Task: estimate the HSE result for tetragonal CuPN<sub>2</sub> (space group I-42d, tetragonal) (-0.8% equibiaxial strain in (110)).
Answer: calculated lowest direct band-gap energy E<sub>dir</sub> 3.647 eV